Simulation summary

monolayer WSe2, one impact of a neutral 35 eV Ar atom, incident along the normal, aimed at a point 0.1 Å from the middle of the widest gap between the top atoms, on a line that passes 1.81 Å from Se at the top and 1.94 Å from Se at the top, slab at 0 K by RPBE molecular dynamics (remark: not checked against measurements; one trajectory, not a mean) => number of the slab's bonds left broken 0.00